Simulation summary

A-lanthanum sesquioxide, silver-on-lanthanum substitution (Ag_La) by r2SCAN with HSE06 band edges (remark: a further charge may be stable; a lower state may be missing) => lowest stable charge -4 e
4-atom bismuth cluster on the bare (001) face of β-Mo2N, most favorable stacked or standing-up configuration by DFT-PBEsol (remark: the heaped form may be barely stable, or a saddle) => shortest Bi-Bi distance within the cluster 2.75 Å, shortest distance to a surface Mo atom 2.89 Å, net Bader charge on the cluster -0.47 e, net Hirshfeld spin moment on the cluster 0.0 μB, adhesion energy against the free cluster frozen in this shape (positive if bound) 6.85 eV
orthorhombic HfSi2 (hafnium disilicide) [#63], free-standing 3.89 nm thick (010) film, 26 atomic planes, both surfaces ending in Si 2.10 Å above the adjacent Hf plane as cut by RPBE on rescaled r2SCAN geometries (remark: not checked against measurements) => excess energy over the bulk crystal (0 K, surplus atoms referred to diamond Si) 0.085 eV/atom, excess energy per nominal surface area (0 K, surplus atoms referred to diamond Si) 1.61 J/m²
wurtzite gallium mononitride [#186], cadmium-on-gallium substitution neighboring lithium in an interstitial position (Cd_Ga–Li_i), charge +1, spin 1/2, about Cs symmetry, nucleus: N with 4 Ga at 1.94 to 1.95 Å, 2.98 Å from the atom with the most spin, mean of 2 alike by DFT-HSE06 => isotropic ¹⁴N hyperfine coupling a 2.75 MHz, axial ¹⁴N hyperfine coupling b (A∥ = a + 2b) 3.55 MHz, quadrupole coupling eQVzz/h of ¹⁴N 0.42 MHz, field-gradient asymmetry η 0.11, net spin on the atom (in its Voronoi cell) 0.064 electrons, net s spin on the atom (in its PAW sphere) 0.002 electrons
HfO2 (polar orthorhombic, No. 29) doped with Y and P on 6.25% and 6.25% of the cation sites respectively, relaxed lattice parameters and positions (zero stress), one Hf28Y2P2O64 SQS, no configurational averaging by DFT-PBEsol (remark: not checked against measurements) => Hill bulk modulus 174 GPa, Hill shear modulus 66 GPa
diamond-cubic germanium [#227], substitutional carbon dopant neighboring a substitutional carbon dopant (C_Ge–C_Ge), spin-polarized, total moment 1 μB at charge state -1 and 0 μB at charge state -2 by DFT-r2SCAN (remark: the spin is unsure; the pair isn't bound at some charges; one charge would lose its carrier to a band; such values missed their lab check) => emission width at 0 K (hole capture at charge -2) 0.08 eV
tantalum in place of an zirconium atom in amorphous Cu50Zr50, unweighted average over sites by RPBE on r2SCAN geometries (remark: the same calculation in r2SCAN missed its lab check; a learned potential made the glass; only 1 site gave a value; sites were chosen for an easy hop of the host's atom) => activation energy of the vacancy hop relative to Zr's own (barrier difference less binding) 0.70 eV
a-GaZnO (Ga:Zn = 2:1), H atom (neighbours Ga at 1.69 Å (which has 4 O), Ga at 1.76 Å (4 O); nearest O at 2.39 and 2.39 Å) at interstitial H (charge -1; as H on metal; nearest metals Ga at 1.7 Å, Ga at 1.8 Å, Zn at 2.7 Å, Zn at 3.0 Å and Ga at 3.1 Å) by HSE06 on r2SCAN geometries (remark: such values missed their lab check, which had only other elements; a learned potential made the glass; usually not the lowest form at this charge) => quadrupole coupling C_Q of ²H 0.061 MHz, field-gradient asymmetry η 0.51
amorphous Si2N2O surface with 1.7 NH2/nm², 3.4 OH/nm² and 3.4 NH/nm², etch step (*O)Si(OH)3 + H2O(g) → *OH + Si(OH)4(g) (H2O breaking the last Si-O back bond; once the site has reacted with 2 H2O), initial coordination shell of the reacting Si: 4 O at 1.62, 1.63, 1.63 and 1.68 Å, scissile bond 1.68 Å, supercell area 1.18 nm² by HSE06-D3(BJ)//r2SCAN+rVV10 (remark: r2SCAN+rVV10 missed its lab check on barriers; a higher saddle may lie on the way; its edge-sharing tetrahedra may be unusually reactive; one patch of a glass that a learned potential made; one site of one small amorphous model; the surface is metastable, as it has a lower form) => activation barrier (from the adsorbed state) 1.40 eV, transition-state energy (relative to the separated reactants) 0.76 eV
CH3C(CH2)N on Si-terminated CoSi2(111) with 5.4 N atoms per nm² preadsorbed, A = 1.12 nm² by rev-vdW-DF2 (remark: the surface itself rearranges; the layer has a lower arrangement that the search missed; may include a further rebuilding of the surface; the layer is metastable) => net Bader charge on the adsorbate -1.35 e, highest harmonic wavenumber of the adsorbate 3040 cm-1
perovskite superlattice with SrTiO3 and SrZrO3 layered parallel to the (110) plane, (2,2) stacking, σ = 0, Pc, pseudocubic setting, a ≤ b by PBEsol on r2SCAN+rVV10 geometries (remark: this method missed its lab check) => optical permittivity along a 5.26, optical permittivity along b 5.26, optical permittivity along c 4.96
adsorbate-free rutile TiO2(110), reaction InMe3 → InMe2* + Me* (dissociative adsorption), surface supercell of 1.15 nm² by transition-state theory on HSE06-D3(BJ)//r2SCAN+rVV10 (remark: r2SCAN+rVV10 missed its lab check on barriers; sensitive to the slab's thickness) => log10 of the rate constant of crossing the barrier in s⁻¹ (from the adsorbed state, 100 °C) 11.1, log10 of the rate constant of crossing the barrier in s⁻¹ (from the adsorbed state, 200 °C) 11.4, log10 of the rate constant of crossing the barrier in s⁻¹ (from the adsorbed state, 300 °C) 11.7, log10 of the rate constant of crossing the barrier in s⁻¹ (from the adsorbed state, 400 °C) 11.8
Mg/Hf co-substituted AlN in the layered hexagonal phase, kept flat, with cation-site fractions of 8.33% and 8.33%, respectively, film constrained in plane to the (0001) net of the wurtzite phase, equibiaxial strain 0%, alloy modeled by one Al40Mg4Hf4N48 SQS by r2SCAN+rVV10 => effective coordination number of N 3.6, mean bond length of N 1.856 Å
monoclinic AlCu [#12], fluorine in an interstitial position neighboring a vacant copper site (F_i–Va_Cu), empty 2a Cu site, setting with β = 125° by DFT-r2SCAN => relaxation volume (240-site supercell) 5.8 Å³, distance from the defect atom to the nearest Al atom 1.77 Å, distance from the F defect atom to the center of the vacant site 1.70 Å, Bader charge of the F defect atom -1.02 e
Bi3SbTe6 [R-3m], interstitial Ta, an ordered alloy by G0W0@r2SCAN + r2SCAN+rVV10 relaxation energies (remark: a charge may not be stable; a lower state may be missing; spin-orbit coupling matters here, and is left out; less sure for a partly filled d or f shell; not converged with the cell's size; not checked against measurements) => transition level above valence band (+3/+2) 0.47 eV
reaction Rh(EtCp)(chd)* → Rh(cyclo[CH2CHCHCHCHCH])(EtCp)* + H* on Rh(211) precovered with 7.9 O per nm², 1.78 nm² cell, chd: 1,3-cyclohexadiene by RPBE//rev-vdW-DF2 (remark: the layer rearranges into a higher form than its reference, and a lower one may exist) => energy of the transition state relative to the gas-phase reactant 3.05 eV, energy of the transition state less that on the clean surface, both relative to the gas 2.87 eV
Al2O3 monolayer (α-In2Se3 prototype), uniform ferroelectric switching at fixed lattice constants, starting fourfold metal down, sixfold metal up, s = path length over every atom by r2SCAN+rVV10 (remark: not checked against measurements) => energy relative to the start at s = 0.26 Å 16.3 meV per 5-atom cell, energy relative to the start at s = 0.55 Å 52.1 meV per 5-atom cell, energy relative to the start at s = 0.83 Å 86.1 meV per 5-atom cell, energy relative to the start at s = 1.04 Å 96.1 meV per 5-atom cell, energy relative to the start at s = 1.38 Å 75.1 meV per 5-atom cell, energy relative to the start at s = 1.66 Å 40.1 meV per 5-atom cell
cubic yttrium sesquioxide [#206], fluorine-on-oxygen substitution neighboring a silicon-on-yttrium substitution (F_O–Si_Y), lowest formation energy configuration for each q by DD-r2SCAN (remark: not checked against measurements) => relaxation volume (charge 0) -2.5 Å³, slope of the formation energy with tensile biaxial strain in the (001) plane (charge 0, minimum over orientations) 4 meV/%, slope of the formation energy with tensile biaxial strain in the (001) plane (charge 0, maximum over orientations) 48 meV/%, slope of the formation energy with tensile strain under uniaxial stress along [110] (charge 0, minimum over orientations) -65 meV/%, slope of the formation energy with tensile strain under uniaxial stress along [110] (charge 0, maximum over orientations) 103 meV/%
TiN(111), with a full layer of NH in the places of the next N, band of the antisymmetric Mo-O stretch of O bonded to Mo (one mode per cell) at the reacting site after the step N-H* + MoO2Cl2 → N-MoO2Cl* + HCl, 0.9 nm² cell by DFT-PBEsol (remark: such values missed their lab check in r2SCAN+rVV10; an idealized termination; the product may have lower forms) => harmonic wavenumber 918 cm-1
Si diffusion along the Σ19 (116)[1-10] symmetric tilt grain boundary in bcc Mo by RPBE (remark: the same calculation in r2SCAN missed its lab check; may depend on the cell's width) => activation energy including any defect formation (along [33-1]) 3.64 eV, activation energy in the easiest direction minus the bulk's -2.40 eV, activation energy in the easiest direction minus the bulk's, plus the segregation energy -3.88 eV
lateral Ga diffusion within the coincidence-lattice interface of Rh(111) on Ti-terminated TiN(111), domain-matched at 16:13 surface unit cells, 13.9° twist, TiN carrying strains of -0.4% and -0.4% by DFT-PBEsol (remark: the same calculation in r2SCAN missed its lab check; an idealized interface; metastable, as the host can rebuild around the defect) => activation energy including any defect formation (along [-101]) 3.43 eV, activation energy including any defect formation (along [1-21]) 3.43 eV, activation energy in the easiest direction minus the bulk's -0.28 eV, activation energy in the easiest direction minus the bulk's, plus the segregation energy -0.39 eV
reaction HCl* → Cl* + H* on Si-terminated IrSi(011) (axes b < a < c) precovered with 8.9 Cl per nm², A = 1.57 nm² by harmonic transition-state theory on RPBE//rev-vdW-DF2 (remark: any barrier to entering the layer is left out) => log10 of the reaction probability per collision from the gas (300 °C, if the layer doesn't block it) -10.6
beta-gallium sesquioxide, calcium-on-gallium substitution neighboring a vacant oxygen site (Ca_Ga–Va_O), lowest formation energy configuration for each q by DD-r2SCAN (remark: not checked against measurements) => relaxation volume (charge +1, Fermi level at the valence band top) 8.8 Å³, relaxation volume (charge +1, Fermi level at the conduction band bottom) 16.0 Å³, slope of the formation energy with tensile biaxial strain in the (001) plane (charge +1, Fermi level at the valence band top) -104 meV/%, slope of the formation energy with tensile strain under uniaxial stress along [100] (charge +1, Fermi level at the valence band top) -29 meV/%
a-InGaZnO (In:Ga:Zn = 1:3:2), O atom (bonded to 1 In, 1 Ga and 1 Zn; 3.14 Å from the defect) at an O vacancy (charge 0; the missing O was bonded to 2 In and 1 Ga; nearest metals In at 1.3 Å, In at 1.8 Å, Ga at 2.9 Å, Zn at 3.3 Å and Zn at 3.5 Å) by DFT-r2SCAN (remark: such values missed their lab check; a learned potential made the glass) => quadrupole coupling C_Q of ¹⁷O -4.49 MHz, field-gradient asymmetry η 0.52